Computed values

Crystal  Symmetry  Case  Functional  Remark  E_vac − E_CBM [eV]
CuPt-ordered GaAlAs2  R3m, rhombohedral  (11-20) surface, slab thickness = 6.1 Å  DFT-LDA  -  5.10
Al4N3F3  C2, monoclinic  (100) surface, slab thickness = 16.2 Å  PBE0@PBE  -  2.40
Al2PAs  P3m1, trigonal  (11-20) surface, slab thickness = 15.7 Å  GGA-PBE  -  3.82
Al2NP  P3m1, trigonal  (11-20) surface, slab thickness = 8.7 Å  DFT-LDA  -  3.99
boron antimonide  -  sheet  HSEsol  -  4.21
InGaAlP3  Cm  (010) surface, 4.0 Å film  HSE06@PBE  -  3.34
Al2AsBi  P3m1, trigonal  (11-20) surface, slab thickness = 12.8 Å  AM05  -  3.55
Sb2SSeI2  Pmc21, orthorhombic  sheet, layer number N = 1  DFT-LDA  -  4.39
cubic aluminum monophosphide  -  (110) surface, slab thickness = 5.8 Å  PBE+D3(BJ)  -  5.03
Zr2IrAuSn2  R3m, rhombohedral  (11-20) surface, slab thickness = 4.5 Å  DFT-LDA  -  3.97
Bi2Sb2SeTe5  -  sheet  HSE  doubtful  4.39
PdPtBrCl3  -  sheet  DFT-LDA  doubtful  5.09